DFT results

According to HISS, the oxygen vacancy near the interface between Al2O3 and As-terminated In0.5Ga0.5As(001) (5.2 Å into the amorphous Al2O3 from interface 2, the lower As-terminated (001) face of In0.5Ga0.5As against Al2O3, at a site bonded to 3 Al, Fermi level at the VBM of In0.5Ga0.5As, against O2 molecules) (remark: one site in one model; not checked against measurements) has a formation energy (charge 0) of 6.53 eV.

According to rev-vdW-DF2, Mo(PF3)5(ads) on β-Mo2N(001) (Mo/N-term.) (remark: this method missed its lab check; some starts fell apart, so it may be short-lived) has a formation energy (against Mo(s), HF(g), PH3(g) and H2(g)) of -11.56 eV.